Simulation summary

Formula	Space group	Method	Result
Cd14SnTe16	#121	r2SCAN+rVV10	V/N 34.8 A^3/atom
YTa7O19	#188	r2SCAN meta-GGA	total magnetic moment per atom 0.00 Bohr magnetons per atom
BaLaCuSe3	Pnma	r2SCAN meta-GGA	V/N 26.7 A^3/atom
Mn3Fe2GeSi2	#63	r2SCAN meta-GGA	D_calc 6.67 g/cm³; signed distance to the hull of all other phases (positive above) 17 meV/atom; cohesive energy 4.31 eV/atom; electronic DOS g(EF) 0.47 per eV per atom